Calculated properties

Q: What does r²SCAN give for V(O)[0] (site 2 of 3) in MgTaNbO6 (space group P42nm) (36-site supercell) (remark: doubtful: the moment doesn't fit the electron count, so bands are partly filled on this k-mesh)?
A: The net spin magnetisation per cell is 0.995 μB and the maximum local spin moment is 0.192 μB.

Q: What does PBEsol give for P(O) (3-fold site) in InGaO3 (space group P63/mmc) (1 out of 18)?
A: The net spin magnetisation per cell is 0.938 μB and the maximum local spin moment is 0.251 μB.

Q: What does r²SCAN give for a neutral Mo vacancy (next to 2 S, 1 Se and 3 Te) in a sheet of Mo4SeS3Te4 (36-atom cell) (remark: doubtful: the moment doesn't fit the electron count, so bands are partly filled on this k-mesh)?
A: The net spin magnetisation per cell is 1.492 μB and the maximum local spin moment is 0.232 μB.

Q: What does PBEsol give for Cu(Zn) (site 1 of 2) in HZn2PO5 (space group P-1) (1 out of 8)?
A: The net spin magnetisation per cell is 1 μB and the maximum local spin moment is 0.631 μB.

Q: What does r2SCAN+D3(BJ)-ATM give for Ta substituting for Mo in Sr2ZnMoO6 (space group I4/m) (1 in 4) (remark: doubtful)?
A: The net spin magnetisation per cell is 1 μB.

Q: What does r²SCAN give for P(Si) (site 7 of 8) in GeSi2 (space group P3m1) (12.5% P-doped) (remark: doubtful)?
A: The net spin magnetisation per cell is 0.139 μB and the maximum local spin moment is 0.021 μB.

Q: What does PBEsol give for B(Si) in α-quartz silicon(IV) oxide (1 out of 9)?
A: The net spin magnetisation per cell is 1 μB and the maximum local spin moment is 0.200 μB.

Q: What does r²SCAN give for V(Al)[0] in CoNi3Al4 (space group Im-3m) (32-site supercell) (remark: doubtful)?
A: The net spin magnetisation per cell is 5.921 μB.

Q: What does LDA give for Pb(Ga) in a sheet of InGaS2 (1 out of 9) (remark: doubtful)?
A: The net spin magnetisation per cell is 0.500 μB and the maximum local spin moment is 0.148 μB.

Q: What does r²SCAN give for V(W)[0] (site 1 of 2) in sodium lanthanum double tungstate (NaLaW2O8) (space group C2) (24-site supercell)?
A: The net spin magnetisation per cell is 2 μB and the maximum local spin moment is 0.432 μB.

Q: What does PBEsol give for Al(As)[0] (next to 2 Al and 2 Ga) in In2GaAlAs4 (space group Pmm2) (32-site supercell) (remark: doubtful)?
A: The net spin magnetisation per cell is 0.445 μB and the maximum local spin moment is 0.031 μB.

Task: estimate the PBEsol result for V(Ga)[0] (site 2 of 2) in InGa2Al2N5 (space group R3m) (30-site supercell) (remark: doubtful: the moment doesn't fit the electron count, so bands are partly filled on this k-mesh).
Answer: net spin magnetisation per cell 2.75 μB and maximum local spin moment 0.439 μB

Task: estimate the PBEsol result for P substituting for O (2-fold site) in BiSi2NbO8 (space group I-4m2) (1 in 24).
Answer: net spin magnetisation per cell 0.999 μB and maximum local spin moment 0.272 μB

Task: estimate the HSE06 result for I(Se) (site 3 of 5) in W4Se5Te3 (space group P3m1) (20% I-doped) (remark: doubtful).
Answer: net spin magnetisation per cell 0.040 μB and maximum local spin moment 0.030 μB

Q: What does PBE give for C(N) in w-boron nitride (1 out of 18) (remark: doubtful)?
A: The net spin magnetisation per cell is 0.405 μB and the maximum local spin moment is 0.072 μB.

Task: estimate the PBEsol result for V(Fe)[0] (site 2 of 3) in InFe3O6 (space group R3) (40-site supercell).
Answer: net spin magnetisation per cell 22 μB and maximum local spin moment 3.754 μB

Q: What does r²SCAN give for C(N) (site 2 of 2) in β-trigermanium tetranitride (12.5% C-doped) (remark: doubtful)?
A: The net spin magnetisation per cell is 0.111 μB and the maximum local spin moment is 0.058 μB.

Q: What does PBEsol give for Co(i)[0] in CoZnTe2 (space group P-4m2) (32-atom simulation cell, +3% equibiaxial strain parallel to (001)) (remark: doubtful: the moment doesn't fit the electron count, so bands are partly filled on this k-mesh)?
A: The net spin magnetisation per cell is 2.007 μB and the maximum local spin moment is 1.686 μB.

Task: estimate the PBEsol result for Au(Fe) in ferrous aluminate (FeAl2O4) (space group I41/amd) (1 out of 4).
Answer: net spin magnetisation per cell 4.016 μB and maximum local spin moment 3.680 μB

Task: estimate the PBE result for Ta(Hf) (site 2 of 2) in Hf3ZrO8 (space group I-42m) (1 out of 12).
Answer: net spin magnetisation per cell 0.998 μB and maximum local spin moment 0.661 μB

Task: estimate the PBE result for Nb substituting for Zr (site 1 of 2) in HfZr3O8 (space group I-42m) (1 in 6).
Answer: net spin magnetisation per cell 1 μB

Q: What does PBE give for vanadium at the W position in cubic sodium wolframate (1 out of 4)?
A: The net spin magnetisation per cell is 1.001 μB and the maximum local spin moment is 0.213 μB.

Q: What does r²SCAN give for Sb substituting for Ge (site 1 of 5) in Si7Ge5N16 (space group P1) (1 in 5)?
A: The net spin magnetisation per cell is 1 μB and the maximum local spin moment is 0.224 μB.

Q: What does HSE06 give for Ga(Hf) in Ba3ZrHf2O9 (space group P4/mmm) (1 out of 4) (remark: doubtful)?
A: The net spin magnetisation per cell is 1 μB.

Task: estimate the PBEsol result for a neutral Y vacancy in YSc2N3 (space group P2/m) (24-atom cell) (remark: doubtful: the moment doesn't fit the electron count, so bands are partly filled on this k-mesh).
Answer: net spin magnetisation per cell 1.492 μB and maximum local spin moment 0.281 μB

Q: What does vdW-DF-C09 give for Ni(Fe) in ScBi2FeO6 (space group R3) (1 out of 4)?
A: The net spin magnetisation per cell is 16 μB and the maximum local spin moment is 3.984 μB.

Q: What does rSCAN give for V(N)[0] (next to 1 B) in AlB2N3 (space group Cm) (30-site supercell)?
A: The net spin magnetisation per cell is 1 μB and the maximum local spin moment is 0.124 μB.

Q: What does PBE give for O(N) in aluminium nitride (AlN) (1 out of 18) (remark: doubtful)?
A: The net spin magnetisation per cell is 0.481 μB and the maximum local spin moment is 0.025 μB.

Q: What does PBE give for V(O)[0] (next to 2 Zr) in Ba2ZrTiO6 (space group P4mm) (30-site supercell) (remark: doubtful)?
A: The net spin magnetisation per cell is 0.323 μB and the maximum local spin moment is 0.026 μB.

Task: estimate the PBEsol result for Fe substituting for Cr in CrBO3 (space group R-3c) (1 in 8).
Answer: net spin magnetisation per cell 22 μB and maximum local spin moment 2.409 μB

Task: estimate the PBE+D3(BJ) result for a neutral S vacancy (site 2 of 3) in Zr2S3Se (space group P3m1) (24-atom cell) (remark: doubtful: the moment doesn't fit the electron count, so bands are partly filled on this k-mesh).
Answer: net spin magnetisation per cell 1.75 μB and maximum local spin moment 0.210 μB

Task: estimate the PBEsol result for Ti(Nb) (site 1 of 2) in LaYNb2O8 (space group C2) (1 out of 4).
Answer: net spin magnetisation per cell 0.926 μB and maximum local spin moment 0.119 μB